r²SCAN+rVV10 run on strontium zinc platinum oxide (Sr3ZnPtO6) in #167, boron-on-zinc substitution, 1 out of 4 finished: substitutional energy = 1.16 eV
r2SCAN run on Hg2ZnTe3 in I-4m2, P substituting for Te (next to 4 Hg), 1 in 15 finished: substitutional energy = 1.09 eV
PBEsol run on Hf3Zr5N8 in R-3m, rhombohedral, F_{N} center (next to 3 Hf and 3 Zr), 1 of 16 replaced finished: substitutional energy = 0.84 eV
PET-OMat-S (machine-learned potential) run on Sr5Mg in R32, rhombohedral, Hf_{Sr} center (next to 3 Mg and 9 Sr), 1 of 20 replaced finished: substitutional energy = 2.30 eV
SevenNet-l3i5+D3(BJ) (machine-learned potential) run on stannite Cu2ZnSnS4, Mn_{Cu} center, 1 of 8 replaced finished: substitutional energy = -0.51 eV
r²SCAN+rVV10 run on W3Mo5 in P4mm, tetragonal, Pb_{Mo} center (site 2 of 4), 1 of 20 replaced finished: substitutional energy = 2.59 eV
r2SCAN run on NbVCu2Ge4 in P4mm, Ta substituting for V, 1 in 4 finished: substitutional energy = -0.19 eV
HSE06 run on ZnInGeAs3 in Cm, monoclinic, Ga_{Zn} center, 1 of 6 replaced (remark: doubtful: it includes the strain energy of another functional's geometry) finished: substitutional energy = 0.23 eV
r²SCAN+D3(BJ) run on ZrIBr2 in Ama2, orthorhombic, Cl_{I} center, 1 of 8 replaced (remark: doubtful: the cells may differ in a second way, such as a distortion that only some of them made, so their differences needn't come from the stated change) finished: substitutional energy = -1.08 eV
PBEsol run on Pd2InF8 in C2/m, monoclinic, O_{F} center (site 3 of 3), 1 of 24 replaced finished: substitutional energy = 2.35 eV
LDA run on Nb2Mo2S5Se3 in P1, triclinic, Sb_{Se} center (site 1 of 3), 1 of 6 replaced (remark: doubtful: it includes the strain energy of another functional's geometry) finished: substitutional energy = 1.61 eV
SCAN+rVV10 run on ScCuIn in P63/mmc, Hf substituting for Sc, 1 in 12 (remark: doubtful: it includes the strain energy of another functional's geometry) finished: substitutional energy = 0.75 eV
PBEsol run on ScO in P63/mmc, hexagonal, Cl_{O} center, 1 of 18 replaced finished: substitutional energy = 5.34 eV
HSE06 run on post-perovskite MgGeO3 in Cmcm, Co substituting for Ge, 1 in 6 finished: substitutional energy = 2.33 eV
r²SCAN+rVV10 run on La7Ni16 in Fmm2, Pt substituting for Ni (6-fold site), 1 in 32 finished: substitutional energy = -1.45 eV
SOGGA run on CuFeSb in R-3m, rhombohedral, Li_{Cu} center (6-fold site), 1 of 8 replaced (remark: doubtful: it includes the strain energy of another functional's geometry) finished: substitutional energy = -0.22 eV